First-principles data

[HSE06 ΔSCF on r2SCAN+rVV10 geometries] amorphous HfO2 with 6.7 F atoms/nm², surface Hf atom (bonded to 5 O and F, and to Cl of the adsorbate; 3.2 Å below the adsorbate-free surface's top heavy atom) beside reacted HCl (split into Cl (on Hf) and H (on O)), adsorbed at a surface density of 0.84 × 10¹⁴ per cm² (remark: its lab check passed, but had no case like this; one small patch, and a learned potential made the glass; the surface is metastable, as it has a lower form; other products may be lower; less sure for a transition metal in a compound): Hf 4f7/2 relative binding energy (substrate line set to zero) = 0.53 eV